beta-HBO<sub>2</sub>, electrons as charge carriers; HSE06 + SOC; thermopower at 300 K for a doping level of 1e+18 cm⁻³: -421 μV/K; thermopower at 300 K for a doping level of 1e+19 cm⁻³: -229 μV/K; thermopower at 300 K for a doping level of 1e+20 cm⁻³: -79 μV/K; thermopower at 300 K for a doping level of 1e+21 cm⁻³: -37 μV/K
MgGa2Se2S2 (space group R-3m), holes; r2SCAN + SOC; thermopower at 300 K for a doping level of 1e+18 cm⁻³: 646 μV/K; thermopower at 300 K for a doping level of 1e+19 cm⁻³: 449 μV/K; thermopower at 300 K for a doping level of 1e+20 cm⁻³: 266 μV/K; thermopower at 300 K for a doping level of 1e+21 cm⁻³: 102 μV/K
perovskite SrTaO<sub>2</sub>N, hole-type charge carriers; HSE06 + SOC; thermopower at 300 K for a doping level of 1e+18 cm⁻³: 486 μV/K; thermopower at 300 K for a doping level of 1e+19 cm⁻³: 292 μV/K; thermopower at 300 K for a doping level of 1e+20 cm⁻³: 125 μV/K; thermopower at 300 K for a doping level of 1e+21 cm⁻³: 54 μV/K
MgAgAs-type ErPtSb, hole-type charge carriers; r2SCAN + SOC (remark: The undoped crystal's own electrons and holes change the coefficient by 10 μV/K or more up to 10¹⁸ per cm³ at 300 K, up to 10¹⁹ at 600 K and up to 10¹⁹ at 900 K, and the second set's often at heavier doping and lower temperature too. Those values hang on the gap, and on giving electrons and holes the same relaxation time. In the DFT code and without spin-orbit coupling, HSE06 gives these bands a gap of 0.67 eV); thermopower at 300 K for a doping level of 1e+18 cm⁻³: 310 μV/K; thermopower at 300 K for a doping level of 1e+19 cm⁻³: 167 μV/K; thermopower at 300 K for a doping level of 1e+20 cm⁻³: 56 μV/K
NaSi (space group No. 15), electrons as charge carriers; HSE06 + SOC; thermopower at 300 K for a doping level of 1e+18 cm⁻³: -513 μV/K; thermopower at 300 K for a doping level of 1e+19 cm⁻³: -321 μV/K; thermopower at 300 K for a doping level of 1e+20 cm⁻³: -156 μV/K; thermopower at 300 K for a doping level of 1e+21 cm⁻³: -56 μV/K
B2 RuSi, hole-type charge carriers; r2SCAN + SOC (remark: The undoped crystal's own electrons and holes change the coefficient by 10 μV/K or more up to 10²⁰ per cm³ at 300 K, up to 10²¹ at 600 K and up to 10²¹ at 900 K, and the second set's often at heavier doping and lower temperature too. Those values, of which some even have their sign reversed, hang on the overlap, and on giving electrons and holes the same relaxation time. HSE06 gives these bands no gap); thermopower at 300 K for a doping level of 1e+18 cm⁻³: -10 μV/K; thermopower at 300 K for a doping level of 1e+19 cm⁻³: -10 μV/K; thermopower at 300 K for a doping level of 1e+20 cm⁻³: -10 μV/K; thermopower at 300 K for a doping level of 1e+21 cm⁻³: 4 μV/K
BaSb<sub>2</sub>O<sub>6</sub> (space group No. 162), hole-type charge carriers; HSE06 + SOC; thermopower at 300 K for a doping level of 1e+18 cm⁻³: 800 μV/K; thermopower at 300 K for a doping level of 1e+19 cm⁻³: 602 μV/K; thermopower at 300 K for a doping level of 1e+20 cm⁻³: 404 μV/K; thermopower at 300 K for a doping level of 1e+21 cm⁻³: 210 μV/K
MgMoTeO<sub>6</sub> (space group No. 18), hole-type charge carriers; r2SCAN + SOC; thermopower at 300 K for a doping level of 1e+18 cm⁻³: 784 μV/K; thermopower at 300 K for a doping level of 1e+19 cm⁻³: 586 μV/K; thermopower at 300 K for a doping level of 1e+20 cm⁻³: 388 μV/K; thermopower at 300 K for a doping level of 1e+21 cm⁻³: 196 μV/K
α-quartz-type BeF<sub>2</sub>, electrons as charge carriers; HSE06 + SOC; thermopower at 300 K for a doping level of 1e+18 cm⁻³: -437 μV/K; thermopower at 300 K for a doping level of 1e+19 cm⁻³: -244 μV/K; thermopower at 300 K for a doping level of 1e+20 cm⁻³: -86 μV/K
SnNbF7 (space group P21/m), holes; HSE06 + SOC; thermopower at 300 K for a doping level of 1e+18 cm⁻³: 746 μV/K; thermopower at 300 K for a doping level of 1e+19 cm⁻³: 548 μV/K; thermopower at 300 K for a doping level of 1e+20 cm⁻³: 350 μV/K; thermopower at 300 K for a doping level of 1e+21 cm⁻³: 155 μV/K
Ba3Si2B6O16 (space group P-1), electrons; HSE06 + SOC; thermopower at 300 K for a doping level of 1e+18 cm⁻³: -424 μV/K; thermopower at 300 K for a doping level of 1e+19 cm⁻³: -232 μV/K; thermopower at 300 K for a doping level of 1e+20 cm⁻³: -79 μV/K; thermopower at 300 K for a doping level of 1e+21 cm⁻³: -15 μV/K
La<sub>3</sub>Ga<sub>2</sub>AlO<sub>9</sub> (space group No. 164), hole-type charge carriers; HSE06 + SOC; thermopower at 300 K for a doping level of 1e+18 cm⁻³: 726 μV/K; thermopower at 300 K for a doping level of 1e+19 cm⁻³: 528 μV/K; thermopower at 300 K for a doping level of 1e+20 cm⁻³: 334 μV/K; thermopower at 300 K for a doping level of 1e+21 cm⁻³: 161 μV/K
LaP<sub>2</sub> (space group No. 9), electrons as charge carriers; r2SCAN + SOC (remark: The undoped crystal's own electrons and holes change the coefficient by 10 μV/K or more up to 10¹⁸ per cm³ at 900 K, and the second set's often at heavier doping and lower temperature too. Those values hang on the gap, and on giving electrons and holes the same relaxation time. r2SCAN usually makes a gap too narrow. HSE06 gives these bands a gap of 1.02 eV); thermopower at 300 K for a doping level of 1e+18 cm⁻³: -439 μV/K; thermopower at 300 K for a doping level of 1e+19 cm⁻³: -245 μV/K; thermopower at 300 K for a doping level of 1e+20 cm⁻³: -86 μV/K; thermopower at 300 K for a doping level of 1e+21 cm⁻³: -36 μV/K
KC<sub>6</sub>O<sub>3</sub>NH<sub>2</sub>Cl<sub>2</sub> (space group No. 2), electrons as charge carriers; HSE06 + SOC (remark: The electrons are so heavy that they may hop rather than move in bands, which the calculation assumes); thermopower at 300 K for a doping level of 1e+18 cm⁻³: -691 μV/K; thermopower at 300 K for a doping level of 1e+19 cm⁻³: -492 μV/K; thermopower at 300 K for a doping level of 1e+20 cm⁻³: -296 μV/K; thermopower at 300 K for a doping level of 1e+21 cm⁻³: -109 μV/K
LaAlH6 (space group R-3m), electrons; r2SCAN + SOC; thermopower at 300 K for a doping level of 1e+18 cm⁻³: -480 μV/K; thermopower at 300 K for a doping level of 1e+19 cm⁻³: -297 μV/K; thermopower at 300 K for a doping level of 1e+20 cm⁻³: -162 μV/K; thermopower at 300 K for a doping level of 1e+21 cm⁻³: -65 μV/K
In<sub>2</sub>Te<sub>5</sub> (space group No. 87), electrons as charge carriers; r2SCAN + SOC (remark: The undoped crystal's own electrons and holes change the coefficient by 10 μV/K or more up to 10¹⁸ per cm³ at 900 K, and the second set's often at heavier doping and lower temperature too. Those values hang on the gap, and on giving electrons and holes the same relaxation time. r2SCAN usually makes a gap too narrow. HSE06 gives these bands a gap of 1.45 eV); thermopower at 300 K for a doping level of 1e+18 cm⁻³: -480 μV/K; thermopower at 300 K for a doping level of 1e+19 cm⁻³: -289 μV/K; thermopower at 300 K for a doping level of 1e+20 cm⁻³: -137 μV/K; thermopower at 300 K for a doping level of 1e+21 cm⁻³: -51 μV/K
LuGaO<sub>3</sub> (space group No. 185), electrons as charge carriers; r2SCAN + SOC; thermopower at 300 K for a doping level of 1e+18 cm⁻³: -364 μV/K; thermopower at 300 K for a doping level of 1e+19 cm⁻³: -176 μV/K; thermopower at 300 K for a doping level of 1e+20 cm⁻³: -54 μV/K
MgZn7O8 (space group Cm), electrons; r2SCAN + SOC; thermopower at 300 K for a doping level of 1e+18 cm⁻³: -304 μV/K; thermopower at 300 K for a doping level of 1e+19 cm⁻³: -129 μV/K; thermopower at 300 K for a doping level of 1e+20 cm⁻³: -35 μV/K
Ba<sub>3</sub>HfTi<sub>2</sub>O<sub>9</sub> (space group No. 164), hole-type charge carriers; r2SCAN + SOC; thermopower at 300 K for a doping level of 1e+18 cm⁻³: 745 μV/K; thermopower at 300 K for a doping level of 1e+19 cm⁻³: 547 μV/K; thermopower at 300 K for a doping level of 1e+20 cm⁻³: 350 μV/K; thermopower at 300 K for a doping level of 1e+21 cm⁻³: 164 μV/K
Ba<sub>5</sub>TeS<sub>4</sub> (space group No. 12), hole-type charge carriers; HSE06 + SOC; thermopower at 300 K for a doping level of 1e+18 cm⁻³: 524 μV/K; thermopower at 300 K for a doping level of 1e+19 cm⁻³: 330 μV/K; thermopower at 300 K for a doping level of 1e+20 cm⁻³: 158 μV/K; thermopower at 300 K for a doping level of 1e+21 cm⁻³: 27 μV/K
Mg(NO<sub>3</sub>)<sub>2</sub>·2H<sub>2</sub>O (space group No. 14), hole-type charge carriers; r2SCAN + SOC (remark: The holes are so heavy that they may hop rather than move in bands, which the calculation assumes); thermopower at 300 K for a doping level of 1e+18 cm⁻³: 800 μV/K; thermopower at 300 K for a doping level of 1e+19 cm⁻³: 602 μV/K; thermopower at 300 K for a doping level of 1e+20 cm⁻³: 404 μV/K; thermopower at 300 K for a doping level of 1e+21 cm⁻³: 212 μV/K
Mg2TiTa2N6 (space group C2/m), holes; r2SCAN + SOC (remark: The undoped crystal's own electrons and holes change the coefficient by 10 μV/K or more up to 10¹⁸ per cm³ at 900 K, and the second set's often at heavier doping and lower temperature too. Those values hang on the gap, and on giving electrons and holes the same relaxation time. r2SCAN usually makes a gap too narrow. HSE06 gives these bands a gap of 1.65 eV); thermopower at 300 K for a doping level of 1e+18 cm⁻³: 485 μV/K; thermopower at 300 K for a doping level of 1e+19 cm⁻³: 294 μV/K; thermopower at 300 K for a doping level of 1e+20 cm⁻³: 148 μV/K; thermopower at 300 K for a doping level of 1e+21 cm⁻³: 75 μV/K
PbS<sub>2</sub> (space group No. 140), electrons as charge carriers; HSE06 + SOC; thermopower at 300 K for a doping level of 1e+18 cm⁻³: -396 μV/K; thermopower at 300 K for a doping level of 1e+19 cm⁻³: -208 μV/K; thermopower at 300 K for a doping level of 1e+20 cm⁻³: -68 μV/K
Al<sub>5</sub>P<sub>3</sub>S<sub>3</sub> (space group No. 25), hole-type charge carriers; HSE06 + SOC; thermopower at 300 K for a doping level of 1e+18 cm⁻³: 629 μV/K; thermopower at 300 K for a doping level of 1e+19 cm⁻³: 431 μV/K; thermopower at 300 K for a doping level of 1e+20 cm⁻³: 235 μV/K; thermopower at 300 K for a doping level of 1e+21 cm⁻³: 49 μV/K
CaPdP<sub>2</sub>O<sub>7</sub> (space group No. 74), electrons as charge carriers; r2SCAN + SOC (remark: The undoped crystal's own electrons and holes change the coefficient by 10 μV/K or more up to 10¹⁹ per cm³ at 600 K and up to 10²⁰ at 900 K, and the second set's often at heavier doping and lower temperature too. Those values, of which some even have their sign reversed, hang on the gap, and on giving electrons and holes the same relaxation time. r2SCAN usually makes a gap too narrow. HSE06 gives these bands a gap of 2.38 eV); thermopower at 300 K for a doping level of 1e+18 cm⁻³: -686 μV/K; thermopower at 300 K for a doping level of 1e+19 cm⁻³: -487 μV/K; thermopower at 300 K for a doping level of 1e+20 cm⁻³: -289 μV/K; thermopower at 300 K for a doping level of 1e+21 cm⁻³: -101 μV/K
Mg<sub>2</sub>HgZnSe<sub>4</sub> (space group No. 121), hole-type charge carriers; r2SCAN + SOC; thermopower at 300 K for a doping level of 1e+18 cm⁻³: 540 μV/K; thermopower at 300 K for a doping level of 1e+19 cm⁻³: 346 μV/K; thermopower at 300 K for a doping level of 1e+20 cm⁻³: 168 μV/K; thermopower at 300 K for a doping level of 1e+21 cm⁻³: 60 μV/K
Ca<sub>2</sub>Sb<sub>2</sub>O<sub>7</sub> (space group No. 74), electrons as charge carriers; r2SCAN + SOC; thermopower at 300 K for a doping level of 1e+18 cm⁻³: -357 μV/K; thermopower at 300 K for a doping level of 1e+19 cm⁻³: -172 μV/K; thermopower at 300 K for a doping level of 1e+20 cm⁻³: -49 μV/K
hexagonal diamond Si (space group P63/mmc), holes; HSE06 + SOC; thermopower at 300 K for a doping level of 1e+18 cm⁻³: 422 μV/K; thermopower at 300 K for a doping level of 1e+19 cm⁻³: 237 μV/K; thermopower at 300 K for a doping level of 1e+20 cm⁻³: 89 μV/K
Ca<sub>5</sub>Ga<sub>6</sub>O<sub>14</sub> (space group No. 36), electrons as charge carriers; r2SCAN + SOC; thermopower at 300 K for a doping level of 1e+18 cm⁻³: -374 μV/K; thermopower at 300 K for a doping level of 1e+19 cm⁻³: -186 μV/K; thermopower at 300 K for a doping level of 1e+20 cm⁻³: -55 μV/K
Ag<sub>2</sub>CdSnS<sub>4</sub> (space group No. 121), hole-type charge carriers; r2SCAN + SOC (remark: The undoped crystal's own electrons and holes change the coefficient by 10 μV/K or more up to 10¹⁸ per cm³ at 600 K and up to 10¹⁹ at 900 K, and the second set's often at heavier doping and lower temperature too. Those values, of which some even have their sign reversed, hang on the gap, and on giving electrons and holes the same relaxation time. r2SCAN usually makes a gap too narrow. HSE06 gives these bands a gap of 1.31 eV); thermopower at 300 K for a doping level of 1e+18 cm⁻³: 552 μV/K; thermopower at 300 K for a doping level of 1e+19 cm⁻³: 357 μV/K; thermopower at 300 K for a doping level of 1e+20 cm⁻³: 182 μV/K; thermopower at 300 K for a doping level of 1e+21 cm⁻³: 74 μV/K
BaZnO<sub>2</sub> (space group No. 63), hole-type charge carriers; HSE06 + SOC; thermopower at 300 K for a doping level of 1e+18 cm⁻³: 661 μV/K; thermopower at 300 K for a doping level of 1e+19 cm⁻³: 463 μV/K; thermopower at 300 K for a doping level of 1e+20 cm⁻³: 266 μV/K; thermopower at 300 K for a doping level of 1e+21 cm⁻³: 84 μV/K
RuB<sub>2</sub> (space group No. 59), hole-type charge carriers; r2SCAN + SOC (remark: The undoped crystal's own electrons and holes change the coefficient by 10 μV/K or more up to 10²¹ per cm³ at 300 K, up to 10²¹ at 600 K and up to 10²¹ at 900 K, and the second set's often at heavier doping and lower temperature too. Those values, of which some even have their sign reversed, hang on the overlap, and on giving electrons and holes the same relaxation time. r2SCAN can close a real gap. HSE06 gives these bands no gap); thermopower at 300 K for a doping level of 1e+18 cm⁻³: 0 μV/K; thermopower at 300 K for a doping level of 1e+19 cm⁻³: 0 μV/K; thermopower at 300 K for a doping level of 1e+20 cm⁻³: 0 μV/K; thermopower at 300 K for a doping level of 1e+21 cm⁻³: 1 μV/K